First-principles data

TaWIr6 (P-6m2)
functional: r2SCAN
density of states within about 0.2 eV of the Fermi level: 0.441 states/eV per atom